Calculated properties

monoclinic CoMnO4 in C2/c
functional: r2SCAN+U
computed Eg (direct): 1.68 eV

monoclinic MnAs2O7 in C2
functional: r²SCAN
computed Eg (direct): 2.02 eV